Computed values

## Hf10Ge4Si8SbTe in Pmm2
r²SCAN results
net magnetic moment μ: 0.00 μB per atom